When orthorhombic Ge1 Ni3 Si2 (Pmm2) ((001) in-plane biaxial strain of -1%) is calculated with DFT-PBE, the volume is 12 Å³ per atom.
When tetragonal As1 Ba1 P1 Sn2 (P4mm) is calculated with DFT-r2SCAN, the volume is 34 Å³ per atom.